{"compound": "initially clean Al(100) with 3.1 F atoms added per nm²", "system": "recoil ejection of AlF from the surface, AlF kicked as a unit along the outward surface normal, shared ligands included, 7 Al-Al and 1 F-Al surface bonds, Al 3.82 Å below the topmost atom, 1.27 nm² supercell, T = 0 K, one 5.907 eV recoil trajectory, fragment taken as the kicked atoms with whatever ligands clung to them, less any lost", "method": "r2SCAN molecular dynamics", "rise of the departing fragment (at 155.12 fs) [Å]": 3.53, "rise of the departing fragment (at 194.35 fs) [Å]": 4.04, "rise of the departing fragment (at 249.92 fs) [Å]": 4.51, "rise of the departing fragment (at 312 fs) [Å]": 5.02, "rise of the departing fragment (at 347.32 fs) [Å]": 5.51}
{"compound": "molybdenum deposition via MoF5(g) + 5 Al(CH3)3(g) → Mo(s) + 5 Al(CH3)2F(g) + 5/2 C2H6(g)", "method": "CCSD(T) with measured sublimation enthalpies", "reaction enthalpy at 298 K [eV]": -9.68}